Calculated properties

Crystal	Symmetry	Case	Functional	Remark	Result
aniline adsorbed on β-Si3N4(10-10) with 4.5 NH2 and 4.5 NH per nm²	-	coverage 0.76 per nm², intact	rev-vdW-DF2//r2SCAN+rVV10	not checked against measurements	E_slab+ads − E_slab − E_ads,free -0.79 eV
OH/H-terminated AlN(10-10) (OH on every top Al, H on every top N)	-	etch step *NH + HF(g) → F (on 1 Al) + *NH-H (HF splitting its H-F bond), 0.93 nm² cell	ωB97M-V//r2SCAN+rVV10	not checked against measurements; the surface is metastable, as it has a lower form	reaction barrier with respect to the adsorbed reactant 1.90 eV; apparent activation barrier relative to the separated reactants 1.22 eV; reverse reaction barrier 0.24 eV
wurtzite ZnO	P63mc, no. 186	interstitial sulfur, in the lowest form on its migration path	DFT-PBEsol	a rival form or path lies close; not checked against measurements	P_min (q = 0), lowest principal value of the elastic dipole tensor P_ij (P > 0 for expansion) 14.0 eV; middle principal value of the elastic dipole tensor P_ij at q = 0 (positive = expands the crystal) 14.7 eV; largest principal value of the elastic dipole tensor in charge state 0 (positive for lattice expansion) 18.1 eV
baddeleyite (ZrO2)	-	germanium-scandium pair (Ge_{Zr}–Sc_{Zr}), charge 0, spin 1/2, about C1 symmetry, nucleus: Sc with 6 O at 2.05 to 2.28 Å, part of the defect, 2.85 Å from the atom with the most spin	DD-PBE0 on HSE06 geometries	not checked against measurements; a lower, rearranged state exists	e²qQ/h of ⁴⁵Sc -31.2 MHz
zinc-blende GeSi	F-43m	interstitial Zn, ordered model, neutral	PBEsol (partly with r2SCAN force constants) + T-matrix	not checked against measurements; from a small supercell, whose images affect the defect strongly; the real, disordered material conducts heat much less well	minimum resonant phonon-scattering frequency, sharp or broad, from the phase shifts δ(ω) 4.4 THz
a-Si:H with 10 at.% H (H12Si108 model)	-	reaction Si-H + NH3 → Si-NH2 + H2 of one molecule with one Si-H bond, at one 1.5 Å bond picked for a low transition state, with the attacked Si bonded to H at 1.50, Si at 2.35, Si at 2.36 and Si at 2.38 Å, and the leaving H to 1 Si	r2SCAN+rVV10	a learned potential made the glass; some cells of the glass have a lower form	change in zero-point energy on reaction, from the free gas and the empty glass to the reacted glass and the free by-product -0.17 eV
a-InGaZnO (In:Ga:Zn = 3:1:1)	-	O atom (neighbours Ga at 1.87 Å (which has 4 O), In at 2.04 Å (5 O), In at 2.04 Å (4 O); 2.4 Å from the defect) at an O vacancy holding one H (charge +1; as H on metal; the missing O was bonded to 4 In; nearest metals In at 2.1 Å, In at 2.3 Å, In at 2.3 Å, In at 2.5 Å and In at 3.1 Å)	DFT-r2SCAN	not checked against measurements; a learned potential made the glass; without the cell's charged background, about 0.2 eV higher per unit of positive charge; with the core hole its sign may differ	O 1s BE shift (initial state only) vs. mean O BE of the defect-free film 0.22 eV; initial-state O 1s core-level binding energy shift relative to the same atom in the defect-free structure 0.49 eV
tetragonal SrTiO3	I4/mcm	Os on Ti's site, net spin 2 μB at charge +2 and 3 μB at charge +1	DFT-r2SCAN	the carrier changes its orbital on the way; depends on the cell's size; may include a distortion of the host itself; from an extrapolated curve; such barriers missed their lab check, and real ones can be far lower	classical activation energy for hole capture at charge +1, from the CC diagram 0.00 eV
amorphous In-Zn oxide (In:Zn = 1:5)	-	O atom (bonded to 1 In and 3 Zn; 2.79 Å from the defect) at an O vacancy with one H 4.0 Å away (charge -1; as H on metal; the missing O was bonded to 4 Zn; the metals nearest to the vacant site are In at 1.9 Å, Zn at 2.0 Å, Zn at 2.0 Å, Zn at 2.0 Å and In at 3.2 Å)	LAK on r2SCAN geometries	such values missed their lab check; a learned potential made the glass; it may ionize in a larger cell; metals trap two of the electrons, and in HSE06 such forms are almost never as stable as charge +1	¹⁷O QCC (C_Q) -2.09 MHz
In atom inserted into amorphous La2Si2O7	-	charge +1, Fermi level at mid-gap, mean over cells' lowest sites	HSE06 on r2SCAN geometries	not checked against measurements; a learned potential made the glass	solution energy (atomic In reference) -1.55 eV
a-InGaZnO (In:Ga:Zn = 2:3:1)	-	Ga atom (bonded to 5 O at 1.85 to 2.05 Å), defect-free, quenched sample 3	r2SCAN with semicore states	such values missed their lab check; a learned potential made the glass	⁷¹Ga C_Q 7.4 MHz
a-GaZnO (Ga:Zn = 1:1)	-	O atom (bonded to 2 Ga and 1 Zn; 2.69 Å from the defect) at an O vacancy holding one H (charge +1; as H on metal; the missing O was bonded to 3 Ga; nearest metals Ga at 1.9 Å, Ga at 2.4 Å, Ga at 2.8 Å, Zn at 2.9 Å and Zn at 3.4 Å)	HSE06 on r2SCAN geometries	such values missed their lab check; a learned potential made the glass	¹⁷O QCC (C_Q) 6.70 MHz
bare Rh(111)	-	band of the antisymmetric C-H stretch of CH3 bonded to In (4 modes per cell) at the reacting site after the step InMe3 → InMe2* + Me*, 1.0 nm² cell	r2SCAN+rVV10	the product may have lower forms	d_avg of the bonds involved in the stretching mode 1.092 angstrom; longitudinal Cartesian force constant between the bonded atoms 30.7 eV/Å²
the aqueous cleavage of the Ti-O bond of TiF3-OSi(OH)3 (a cluster model of a silicate of Ti) by HF with H3O⁺	-	3 further explicit waters, etchant at 1 mol/L, its parts already together, a path on which the metal first binds the new group	LC-ωPBE-D3(BJ)/SMD//B3LYP-D4	this method missed its lab check; includes the metal's uptake of water; the metal may hold too few waters; forms with a further bridge, which can be much lower, were left out	relative free energy of the product complex (PC) at 25 °C, with the sum of the isolated reactants set to zero -25.9 kJ mol⁻¹
O vacancy with added 2 F near the interface of SiO2 on Si(001) (model 3)	-	0.3 Å into the Si from interface 1	DFT-HSE06	one site in one model	net spin magnetic moment in charge state 0 0.00 μB
a-InGaO (In:Ga = 2:1)	-	In atom (bonded to 5 O; 2.77 Å from the defect) at interstitial H (charge +1; as a hydroxyl; nearest metals Ga at 2.6 Å, In at 2.7 Å, In at 2.8 Å, In at 2.8 Å and Ga at 3.1 Å)	DFT-r2SCAN	not checked against measurements; a learned potential made the glass; without the cell's charged background, about 0.2 eV higher per unit of positive charge; with the core hole its sign may differ	In 1s BE shift (initial state only) vs. mean In BE of the defect-free film -0.15 eV; initial-state In 1s core-level binding energy shift relative to the same atom in the defect-free structure 0.16 eV
Al4 As1 Sb3	P-43m, no. 215	hydrogen atom occupying an arsenic lattice site, an ordered alloy	DFT-HSE06	spin-orbit coupling matters here, and is left out	(0/+2) transition level above the valence band 0.57 eV; (0/+2) transition level below the conduction band 0.86 eV; (-2/0) transition level above the valence band 1.09 eV; (-2/0) transition level below the conduction band 0.33 eV
zinc-blende ZnSe	F-43m, no. 216	lithium-hydrogen pair (Li_{Zn}–H_{i}), charge 0, atom: Se with 1 H at 1.47 Å and 3 Zn at 2.52 Å, 1.5 Å from the defect	DFT-r2SCAN	-	ground-state Bader charge of Se -0.33 e; change in Se Bader charge relative to the perfect crystal 0.47 e
clean (010) face of orthorhombic NiSi (Pnma, shortest axis b)	-	surface Si atom (bonded to 4 Ni and Si, and to O of the adsorbate; level with the adsorbate-free surface's top heavy atom) beside intact adsorbed AlMe2(OiPr), coverage 0.44 per nm²	RPBE ΔSCF on r2SCAN+rVV10 geometries	its lab check passed, but had no case like this; the thin slab distorts; the surface is metastable, as it has a lower form; at best metastable, as a reacted form is lower	BE(Si 2p3/2) relative to the Fermi edge with single-line experimental calibration 100.16 eV; Si 2p3/2 chemical shift referenced to the substrate's own Si 2p3/2 line 0.49 eV
Ca/Ti co-substituted AlN in the layered hexagonal phase, kept flat, with cation-site fractions of 8.33% and 8.33%, respectively	-	clamped to the wurtzite phase's (0001) plane at -2% biaxial strain, one quasi-random Al40Ca4Ti4N48 cell	r2SCAN+rVV10	-	cell volume normalised by the number of cation sites 19.32 Å3; c/a ratio 1.474; average in-plane stress (positive = tensile, negative = compressive) -44.3 GPa
diamond(111), with one H on each top C atom, after replacing 4.6 H per nm² by F	-	reaction H(surface) + 1/2 F2(g) → F(surface) + 1/2 H2(g), 0.88 nm² cell	RPBE//r2SCAN+rVV10	r2SCAN+rVV10 missed its lab check on metals	ΔE_r averaged over coverage from 0 to this value -1.82 eV
the gas-phase dissociation BMe3(NHMe2)⁺ → BMe3 + HNMe2⁺	-	-	ωB97M-V//ωB97X-D3(BJ)	not checked against measurements	dissociation energy at 0 K 0.73 eV
CaF2(111)	-	reaction Ca(C2H5)* + F* → Ca vacancy + CaF(C2H5)(g) at a top Ca atom (originally bonded to 7 F), 1.52 nm² cell	RPBE//r2SCAN+rVV10	not checked against measurements	desorption energy of the volatile etch product 4.07 eV
initially bare Al(111), then modified (added F: 3.6 per nm²)	-	recoil ejection of AlF from the surface, kick along the outward normal to the group AlF as a whole with ligands that it shared with its neighbours, which has 8 Al-Al and 1 F-Al bonds to the surface and whose Al lies 3.72 Å below the highest atom, 0.83 nm² cell at 0 K	PBEsol on r2SCAN geometries	the same calculation in r2SCAN missed its lab check on differences between elements' cohesive energies	energy to remove a neutral AlF fragment to infinity without any relaxation 3.74 eV
germanium (100)-(2×1) surface passivated with one OH and one H per dimer, OH groups in a line on one side of the dimer row	-	reaction O-H* + MgCp2 → O-Mg(C5H5)* + CpH (first ligand exchange), 1.28 nm² cell	ωB97M-V//r2SCAN+rVV10	r2SCAN+rVV10 missed its lab check on barriers; a higher saddle may lie on the way	activation energy with respect to the adsorbed reactant 0.71 eV; relative energy of the transition state (zero = separated reactants) -0.44 eV; energy barrier of the reverse surface reaction, from adsorbed products 0.55 eV; overall energy barrier including desorption (largest rise from any state to a later one) 0.71 eV
GaAlSb2	P-4m2	W on Al's site, an ordered alloy	G0W0 from r2SCAN + r2SCAN+rVV10 relaxation energies	spin-orbit coupling matters here, and is left out; less sure for a partly filled d or f shell; a charge may not be stable; not converged with the cell's size; not checked against measurements	(-1/0) acceptor level above the valence band 1.08 eV
Si2H6(ads) → SiH3SiH2(ads) + H(ads) on acetylacetonate-covered Mo(110) (2.3 ligands/nm²)	-	1.75 nm² cell, acac: acetylacetonate	rev-vdW-DF2	the layer has a lower arrangement that the search missed; further bonds break past the saddle	stretched Si-H bond length in the TS geometry (bond breaking) 2.02 angstrom; rigid-slab imaginary frequency at the first-order saddle point, given as a positive number 414 cm^-1; net atomic Bader charges summed over the adsorbate in the transition state -0.74 e; zero-point energy contribution to the forward activation barrier -0.05 eV
Ni2 Si1	Pnma, no. 62	palladium atom occupying a silicon lattice site, rich limits set by the pure elements or spontaneous vacancies, ignoring other compounds	optB86b-vdW on r2SCAN geometries	not checked against measurements	solution energy of Pd under Ni-rich conditions, relative to bulk Pd 0.13 eV; solution energy of Pd under Si-rich conditions, relative to bulk Pd 1.74 eV
a-InGaZnO (In:Ga:Zn = 1:3:2)	-	O atom (bonded to 1 In and 2 Ga at 1.79 to 2.22 Å), defect-free, quenched sample 8	LAK on r2SCAN geometries	such values missed their lab check; a learned potential made the glass	¹⁷O QCC (C_Q) 5.01 MHz
PtAl2	Fm-3m	S trapped at a vacancy of Pt, S next to 8 Al	DFT-r2SCAN	-	d_min(S-Al) 2.69 angstrom; off-center displacement of S from the vacancy at the nearest ideal Pt site 0.00 angstrom
Ga vacancy near the SiO2 interface on both polar faces of Al0.25Ga0.75N	-	5.8 Å into the Al0.25Ga0.75N from interface 1, the metal face, (0001), of Al0.25Ga0.75N against SiO2, at a site bonded to 4 N	DFT-r2SCAN	one site in one model; a metastable level in HSE06; the defect moves or rebonds away from this site; not converged with the cell's size; a broken-symmetry spin state; the same calculation in HSE06 missed its lab check	E_t − E_v (+2/+1), Al0.25Ga0.75N 0.41 eV
Au	Fm-3m, no. 225	silver replacing gold at the 60-degree (1/2)⟨110⟩ dislocation, Burgers vector 1/2⟨110⟩, line along ⟨110⟩, glide plane (111), one defect per 8.7 Å of line	r2SCAN on PBEsol geometries	this method missed its lab check in other metals; only the best place tried, as it's hardly bound or is repelled	E_b to the dislocation, positive if attractive 0.01 eV